Computed values

Within HSE06 hybrid DFT, the N_C–Mg_C center in diamond (C) (charge 0, spin 1/2, about Cs symmetry, nucleus: C with 4 C at 1.48 to 1.55 Å, 1.48 Å from the atom with the most spin) is found to have a ¹³C Fermi contact term a of -18.2 MHz, a b(¹³C) (where A∥ = a + 2b) of 1.65 MHz, an atomic spin population (Voronoi partitioning) of 0.000 electrons, a s-projected spin magnetization within the atom's PAW sphere of -0.003 electrons and a p-orbital spin population in the atom's PAW sphere of -0.006 electrons.

Within ωB97M-V/SMD//B3LYP-D4 with no outer waters, the aqueous conversion of [WO2(C2H2O3)(OH)]⁻ (distorted square pyramidal, singlet, ligand bound by 1 alcohol O and 1 carboxyl O) to [WO2(C2H2O3)(OH)(H2O)]⁻ (octahedral, singlet, ligand bound by 1 alcohol O and 1 carboxyl O) (balanced by liquid water; ligand, in any protonation state: glycolate) (remark: not checked against measurements) is found to have a standard Gibbs energy change at 25 °C of 14.1 kJ mol⁻¹.

Within r2SCAN+rVV10 on rescaled rev-vdW-DF2 geometries, inward diffusion of O at the N-terminated ε-TaN(10-11) surface (1.2 O atoms/nm², from its most stable site up to 2.15 Å deep to that 2.15 to 4.3 Å deep) (remark: not checked against measurements; metastable, as a structure with a displaced host atom lies lower; a lower minimum on the outer side makes the barrier from there higher; the saddle leads to a state with a displaced host atom; not the effective barrier, as the route passes a lower minimum that would trap the atom) is found to have an energy of the saddle point relative to the starting site, without zero-point energy of 1.40 eV.

A Zr atom (bonded to 1 N at 2.02 Å and 7 O at 2.12 to 2.54 Å; bonded to the added N; 1.4 Å into the orthorhombic Hf0.5Zr0.5O2 from the interface) at an O vacancy with added N (charge +1; 0.6 Å into the orthorhombic Hf0.5Zr0.5O2 from the interface) in a stack of (100)-oriented orthorhombic Hf0.5Zr0.5O2 on amorphous SiO2 was studied in HSE06 ΔSCF (remark: atoms' shifts narrowly missed their lab check; one small model of the interface; the alloy is an ordered stand-in; includes a wider rearrangement of the stack), where its change in the same atom's Zr 3d binding energy on introducing the defect equals 0.05 eV.

Within r2SCAN+rVV10, the etch step (*O)SiF3 + F(g) → *O• + SiF4(g) (F• breaking the last Si-O back bond, from the Si side; once the site has reacted with 1 HF) on α-quartz SiO2(0001) carrying 9.7 F per nm² (surface area of 1.44 nm² per cell) is found to have a zero-point correction to the activation barrier from the adsorbed state of -0.01 eV, a zero-point correction to the apparent activation barrier, measured from the separated reactants of 0.00 eV, a ZPE contribution to the adsorption energy of the unreacted adsorbed state of 0.01 eV and a zero-point correction to ΔEr, non-interacting reactants to non-interacting products of 0.00 eV.

Within rev-vdW-DF2, PtF6 adsorbed on Si-terminated PtSi(011) (b < a < c) precovered with 5.1 F nm⁻² (in-plane cell area 1.58 nm²) (remark: the surface itself rearranges; an adsorbed state may be short-lived) is found to have a shortest F-Si distance (adsorbate F, surface Si) of 1.67 Å and a largest Pt-F bond length inside the adsorbate of 2.15 Å.

The Ta_Hf–Si_Hf center in ordered Hf0.5Zr0.5O2 (space group Pc, #7) (polar orthorhombic phase, Hf and Zr in alternate (001) planes, charge +1, atom: Ta with 7 O at 1.91 to 2.29 Å, part of the defect) was studied in r2SCAN ΔSCF (remark: such values missed their lab check, which had only other elements; the frozen core may make Ta's shifts 10 to 20% too large), where its Ta 4f BE shift referenced to the tantalum-on-hafnium defect with charge +1 equals -0.31 eV, its initial-state term of ΔEB(Ta 4f) (reference: Ta on the Hf site, defect charge +1) equals -0.35 eV and its core-hole screening contribution to the Ta 4f binding-energy shift with respect to substitutional Ta_Hf with charge +1 equals 0.04 eV.

Within r2SCAN+rVV10, the etch step *GaCl2 + HCl(g) → *GaCl2-Cl + H (on 1 N), where Cl is shared with Ga and Ga (HCl splitting its H-Cl bond) on GaN(0001), with three Cl for every four top Ga atoms (1.05 nm² cell) (remark: the polar slab has an unscreened field; the saddle covers only a later part of the step) is found to have a Bader charge of the reacting N atom at the transition state of -1.59 e, a Bader charge of the reacting Ga atom at the transition state of 1.70 e, a Bader charge of the reacting Cl atom at the transition state of -0.49 e and a Bader charge of the reacting H atom at the transition state of 0.38 e.

An O atom (neighbours Ga at 1.81 Å (which has 4 O), Ga at 1.83 Å (4 O), Ga at 2.04 Å (4 O); 2.42 Å from the defect) at an O vacancy holding two H (charge 0; as two H on metals; the missing O was bonded to 1 In and 2 Ga; nearest metals Ga at 2.0 Å, Ga at 2.2 Å, In at 2.3 Å, Ga at 2.8 Å and Ga at 3.5 Å) in amorphous In-Ga oxide (In:Ga = 1:2) was studied in LAK ΔSCF on r2SCAN geometries (remark: not checked against measurements; a learned potential made the glass), where its O 1s binding energy relative to the average for oxygen in the defect-free film equals 0.06 eV.

Within r2SCAN on r2SCAN+rVV10 geometries, a C atom (in C11H19O2; bonded to O and 2 C; one of 2 alike) of reacted 2,2,6,6-tetramethyl-3,5-heptanedione (enol) (split into C11H19O2 (on Cu) and H (on O)) on clean Cu2O(111) slab (coverage 0.81 × 10¹⁴ cm⁻²) (remark: another termination may be more stable; the surface is metastable, as it has a lower form; includes a rearrangement of the slab; other products may be lower; less sure, as electrons probably drifted into a level that the hole pulls down) is found to have a final-state partial charge on C from Bader analysis, including the charge of the core hole of -0.36 e and a change in adsorbate Bader electron population from the ground state to the core-hole state (overestimates electron transfer) of 0.34.

Within LAK on r2SCAN geometries, a Zn atom (bonded to 4 O; 3.73 Å from the defect) at interstitial H (charge +1; as a hydroxyl; nearest metals Zn at 2.4 Å, In at 2.5 Å, Zn at 2.5 Å, In at 2.9 Å and Zn at 3.1 Å) in amorphous InZnO_x (In/Zn = 2/1) (remark: such values missed their lab check; a learned potential made the glass) is found to have a ⁶⁷Zn quadrupolar coupling constant C_Q of 16.9 MHz.

Within r2SCAN + T-matrix, the Se_C defect in 3C-SiC (space group F-43m, #216) (charge state +1, 1 unpaired electron) (remark: not checked against measurements; the defect's scattering is probably a little low; a charged defect's resonance can depend on the cell's size; leaves out scattering by the defect's spin or reorientation; sensitive to a small gap between the defect's levels) is found to have a f_res,min from the phonon scattering phase shifts, sharp or broad resonance of 5.2 THz.